Simulation summary

compound & space group & case & functional & adsorption energy E$_{ads}$ of CO calculated using HSE06 with the D4 dispersion correction [eV] \\
\hline
AgCuZnCl$_{4}$ & I$\bar{4}$ & (001) surface & the study of adsorption in HSE06+D4 (starting from r2SCAN's structures) & -0.73 \\
CuIn$_{5}$S$_{8}$ & F$\bar{4}$3m & (110) surface & the study of adsorption in HSE06+D4 (starting from r2SCAN+rVV10's structures) & -0.76 \\
delafossite SmCuO$_{2}$ & - & (01$\bar{1}$2) surface & the study of adsorption in HSE06+D4 (starting from r2SCAN's structures) & -0.40 \\
bismuth copper oxyselenide & P4/nmm & (102) surface & the study of adsorption in HSE06+D4 (starting from r2SCAN+rVV10's structures) & -0.66 \\
YCuOSe & P4/nmm & (001) surface & the study of adsorption in HSE06+D4 (starting from r2SCAN+rVV10's structures) & -0.66 \\
AgSc4InS8 & F-43m & (110) surface & the study of adsorption in HSE06+D4 (starting from r2SCAN's structures) & -0.71 \\
(10$\bar{1}$0) trigonal HoLi$_{3}$Cl$_{6}$ surface & P321 & - & the study of adsorption in HSE06+D4 (starting from r2SCAN+rVV10's structures) & -0.59 \\
thorium oxyselenide & P4/nmm & (001) surface & the study of adsorption in HSE06+D4 (starting from r2SCAN+rVV10's structures) & -0.67 \\